Calculated properties

Ru-decorated Σ3(112)/[1-10] STGB in fcc-Ir, substituting for Ir, 5.52 solute atoms per nm² by r2SCAN + Landauer transport (remark: this method missed its lab check on pure metals' clean boundaries; the solute hardly binds there; the solute's site lies off the boundary plane; may not be converged) => change in specific resistance relative to the clean grain boundary 0.049 fΩ m², specific resistance 0.623 fΩ m², 1 − T̄ (T̄ = mean electron transmission probability) 55.5 %, specific Landauer conductance (per unit area) 0.8901 ×10¹⁵ S/m²